Calculated properties

compound	symmetry	functional	remark	BaSrBi6–BaSrSb6 mixing energy (P4/mmm endmembers as reference) [meV/atom]
tetragonal BaBiSb5Sr	P4/mmm	LDA (VWN)	doubtful: it includes the strain energy of another functional's geometry	0.449
tetragonal BaBi5SbSr	P4/mmm	DFT-PBEsol	doubtful: the cell and its end members may not have kept one structure	-3.255